r²SCAN+D4 gives orthorhombic ScGeSe3 (Cmc21) a formation energy per atom of -1.03 eV/atom.
r²SCAN gives hexagonal LaB2 (P6/mmm) a formation energy per atom of -0.26 eV/atom.
r²SCAN+rVV10 predicts that tetragonal Rb2CdBr2F2 (I4/mmm) has a formation energy per atom of -2.24 eV/atom.
r²SCAN gives Be3AlN3 (R3m) a formation energy per atom of -1.24 eV/atom.
r²SCAN gives Sr2Pt(OH)2S2 (C2/m) a formation energy per atom of -1.73 eV/atom.
HSEsol predicts that triclinic ordered CsTaSiTe0.125S4.875 (P1) has a formation energy per atom of -1.11 eV/atom.
r²SCAN predicts that tetragonal Hf2N2Te (P42/nmc) has a formation energy per atom of -1.65 eV/atom.
r²SCAN gives monoclinic ordered InAs0.8P0.2 (Cm) a formation energy per atom of -0.39 eV/atom.
r²SCAN predicts that orthorhombic RbInO2 (Pna21) has a formation energy per atom of -1.68 eV/atom.
HSE06 predicts that tetragonal RbGaSe2 (I4/mcm) has a formation energy per atom of -1.05 eV/atom.
HSE06 predicts that orthorhombic Zn2BeS3 (Cmc21) has a formation energy per atom of -1.03 eV/atom.
r²SCAN gives triclinic FeTiMo15S31 (P1) a formation energy per atom of -0.93 eV/atom.